Calculated properties

formula	space group	theory	formation enthalpy [eV atom⁻¹]
CrPt6Au	P4/mmm	r²SCAN	-0.16
NiCr$_7$O$_{12}$	R3c	r²SCAN+U	-2.19
CrVTe$_4$	C2/m	r²SCAN+rVV10	-0.40
Cu(O$_2$)F	Pmn2$_1$	r²SCAN	-0.76